DFT results

The recoil ejection of S from the surface of initially bare Mo(100), then modified (added S: 5.1 per nm²) (kick along the outward normal to the S atom, which has 5 S-Mo bonds to the surface and is outermost, 0.79 nm² cell at 0 K) was studied in r²SCAN molecular dynamics (remark: not checked against measurements), where its est. post-escape outward K.E. of S (recoil energy 7.471 eV) equals 0.26 eV and its est. post-escape outward K.E. of S (recoil energy 9.973 eV) equals 2.84 eV.